First-principles data

Compound; Symmetry; Case; Method; Energy above the competing phase assemblage at the GGA-PBEsol level [meV/atom]
Cu₃VO₄; I-42m, #121; compare: mixture; PBEsol against the same mixture relaxed again; 44
MoRe₂B; Cmcm, #63; compare: mixture; PBEsol against the same mixture; -15
L21 Fe₂TiAl; -; compare: mixture; PBEsol against the same mixture relaxed again; -128
Ti₆Pt₇Ge₃As₄; R3, #146; compare: mixture; PBEsol against the same mixture relaxed again; 82
MgVOsIr; F-43m, #216; compare: mixture; PBEsol against the same mixture relaxed again; 51
NiPd₃Be₄; P4/mmm, #123; compare: mixture; PBEsol against the same mixture relaxed again; 10
Mo₃Pd₂₅In₄; Fm-3m, #225; compare: mixture; PBEsol against the same mixture relaxed again; 53
La₅Ge₃; P6₃/mcm, #193; compare: mixture; PBEsol against the same mixture relaxed again; 30
PdPtIn2; Fm-3m; compare: mixture; PBEsol against the same mixture relaxed again; 34
TlZr₂S₄; P2₁/m, #11; compare: mixture; PBEsol against the same mixture relaxed again; -11
Ba7Ta8O24; Pm-3m; compare: mixture; PBEsol against the same mixture relaxed again; -9
full-Heusler Fe2TiGe; Fm-3m; compare: mixture; PBEsol against the same mixture relaxed again; -133
Hf4TlGaPbN2; Pmn21; compare: mixture; PBEsol against the same mixture relaxed again; 87
MgZrNi3ZnSb3; Cm; compare: mixture; PBEsol against the same mixture relaxed again; 36
ScZr₂VN₄; I4/mmm, #139; compare: mixture; PBEsol against the same mixture relaxed again; 119